- Cs4AmO6 (R-3c): r2SCAN shifted to the HSE06 gap refractive index in the long-wavelength limit 1.95, electronic dielectric constant 3.81, optical constant n at 589 nm 2.11, optical birefringence (λ → ∞) 0.014, double refraction for 589 nm light 0.024, optical absorption edge at 1 μm⁻¹ (direct transitions only) 2.70 eV
- Cs2CuMoS4 (Fddd): r2SCAN+rVV10 heat of formation -1.03 eV atom⁻¹
- Zr4AuZnC2 (P-6m2): r2SCAN meta-GGA interband imaginary permittivity ε″ at 3 eV 15, interband imaginary permittivity ε″ at 5 eV 7.6
- Ba3SrGe2O8 (P-3m1): GW (G0W0 from r2SCAN) calculated bandgap energy 6.68 eV